With r²SCAN + SOC, we obtain for SnRb4O4 (P-1, No. 2) a valence spin splitting of 0.00 meV, a valence spin splitting coefficient α of 0.00 eV Å, a conduction spin splitting of 0.00 meV and a conduction spin splitting coefficient α of 0.00 eV Å. With r²SCAN + SOC, we obtain for Mo2YKO8 (P-3m1, No. 164) a valence spin splitting of 0.00 meV, a valence spin splitting coefficient α of 0.00 eV Å, a conduction spin splitting of 0.00 meV and a conduction spin splitting coefficient α of 0.00 eV Å.